As measured, FePd (CuAu type, P4/mmm) at ambient pressure has an ordered moment of 2.9 μB (for Fe, ordered state). Within PBEsol, FePd (Pm-3m) (at 3 GPa) (remark: not the ground state) is found to have a density of states within about 0.2 eV of the Fermi level of 1.415 states/eV per atom, a mean Fermi velocity of 2.794 10⁵ m/s, a spin polarisation near the Fermi level of -86.07 % and a largest spin moment on one atom of 3.031 μB.
Au2 Ti1 (No. 139) was studied in PBE, where its density of states within about 0.2 eV of the Fermi level equals 0.565 states/eV per atom, its mean Fermi velocity equals 2.245 10⁵ m/s, its spin polarisation near the Fermi level equals 39.06 % and its largest spin moment on one atom equals 0.270 μB.
Within r2SCAN, InSbSe3 (R3m) (at 4 GPa) is found to have a density of states within about 0.2 eV of the Fermi level of 0.355 states/eV per atom.
Cd1 Eu1 P2 Zn1 (No. 156) was studied in PW91 (remark: doubtful), where its density of states within about 0.2 eV of the Fermi level equals 0.264 states/eV per atom and its spin polarisation near the Fermi level equals 87.96 %.